chalcopyrite AgAlTe2, -0.8% [110] uniaxial strain by r2SCAN → a-axis length 6.350 Å, c-axis lattice parameter 12.16 Å, theoretical density 5.283 g cm⁻³, mean nearest-neighbor separation 2.672 Å, minimum distance from Te to its nearest neighbors 2.632 Å, longest Te–X distance (X = first-shell neighbor) 2.796 Å [observed: unstrained AgAlTe2 (chalcopyrite, I-42d): a = 6.29, c = 11.83 Å]
triclinic V5Pt [P-1] by r2SCAN → a-axis length 3.054 Å, b 4.940 Å, c-axis lattice parameter 5.927 Å, theoretical density 9.262 g cm⁻³, mean nearest-neighbor separation 2.561 Å, Pt–neighbour distance averaged over the 14 closest atoms 2.786 Å